When an ultrathin sheet of Sc₂Ge₂Se₅ (+2% biaxial strain in its plane) is calculated with HSE, the EA is 4.8 eV. When a sheet of ZrSnS2Se2 (+3% biaxial strain in its plane) is calculated with SCAN, the EA is 5.9 eV. When an ultrathin sheet of ordered MgI₁.₂₅Br₀.₇₅ (+3% biaxial strain in its plane) is calculated with GGA-PBEsol, the EA is 2.9 eV. We ran HSE06@PBE on an ultrathin sheet of ordered InSe₀.₅S₀.₅ (+1.5% biaxial strain in its plane) (remark: doubtful) and found that its EA is 4.3 eV. When an ultrathin sheet of ordered Zn₀.₅Hg₀.₅Br₂ (+2.4% biaxial strain in its plane) is calculated with HSE06@PBE, the EA is 4.4 eV. We ran DFT-LDA on an ultrathin sheet of HfSeTe (+4.8% biaxial strain in its plane) (remark: doubtful) and found that its EA is 5.0 eV. When an ultrathin sheet of ordered Bi₂S₁.₅Te₁.₅ is calculated with GGA-PBEsol, the EA is 5.1 eV. When an ultrathin sheet of ordered MoS₁.₅Se₀.₅ (+1% biaxial strain in its plane) is calculated with MS2 (remark: doubtful), the EA is 4.1 eV. When an ultrathin sheet of AuHO₂ is calculated with GGA-PBE (remark: doubtful), the EA is 5.0 eV. When an ultrathin sheet of TlGaS₂ is calculated with HSE06@PBE (remark: doubtful), the EA is 5.0 eV. We ran rSCAN on an ultrathin sheet of HfSSe (+0.75% biaxial strain in its plane) (remark: doubtful) and found that its EA is 4.9 eV. We ran HSE on an ultrathin sheet of ordered Sb₂S₁.₅Se₁.₅ and found that its EA is 5.0 eV. We ran DFT-LDA on an ultrathin sheet of Sb₂Te₃ and found that its EA is 4.4 eV. We ran r²SCAN on an ultrathin sheet of PbZrBr₆ (-3% biaxial strain in its plane) and found that its EA is 4.2 eV. We ran GGA-PBE on a sheet of Sb2Te2Se (+4% biaxial strain in its plane) and found that its EA is 4.5 eV. When an ultrathin sheet of HfZrSeS₃O₂ (-2% biaxial strain in its plane) is calculated with GGA-PBEsol (remark: doubtful), the EA is 4.5 eV.